Computed values

* hydroxylated (101) face of α-cristobalite SiO2 with 4.9 OH nm⁻² present as single silanols, band of the O-H stretch of OH bonded to Hf and Si (one mode per cell) at the reacting site after the step O-Hf(OMe)3* + H2O → O-Hf(OH)(OMe)2* + MeOH (earlier: Hf(OMe)4 monomer binds at O-H and loses OMe as MeOH), 1.6 nm² cell: rev-vdW-DF2 (remark: not checked against measurements; the product may have lower forms) infrared intensity per cell for polarization perpendicular to the surface 10 km/mol